Q: What does DFT-r2SCAN give for cleavage through a sheet of Al on Cu sites in the (111) plane of Cu (Fm-3m, No. 225) (1 Al per primitive in-plane unit cell (planar density 18.09 × 10¹⁴ cm⁻²), electrically neutral cell, fracture plane between layers originally 2.06 Å apart)?
A: The cleavage stress σ at an opening of 0.25 Å (unrelaxed) is 17.9 GPa, the cleavage stress σ at an opening of 0.45 Å (unrelaxed) is 20.8 GPa, the cleavage stress σ at an opening of 0.65 Å (unrelaxed) is 18.9 GPa, the cleavage stress σ at an opening of 0.9 Å (unrelaxed) is 14.1 GPa, the cleavage stress σ at an opening of 1.4 Å (unrelaxed) is 6.74 GPa and the cleavage stress σ at an opening of 2.2 Å (unrelaxed) is 2.51 GPa.